Task: estimate the PBEsol result for the Ni-containing symmetric tilt CSL boundary Σ13 (320)[001] in fcc-Cu (solute coverage 1.45 atoms/nm²) (remark: the same calculation in r2SCAN missed its lab check; the solute's site lies off the boundary plane).
Answer: E$_{seg}$ at the most stable site (reference: most stable site in bulk Cu, negative = bound) 0.00 eV